[ωB97X-D3(BJ)] vapor-phase conversion of Pt(PF3)3 into PtH(CH3)(PF3)3 via CH4 oxidative addition: ΔS‡(298 K, 1 bar) relative to separated reactants on the singlet surface = -134.5 J/(mol K), zero-point energy correction to the activation enthalpy from separated reactants (singlet pathway) = -2.5 kJ/mol
[r2SCAN] Mo in Im-3m, Ta_Mo + C_i defect complex, 108-site cell, d_pair = 1.99 Å, 4 host neighbors in common, CN(C–Mo) = 5 (remark: not checked against measurements): binding energy (positive for attraction) = -0.239 eV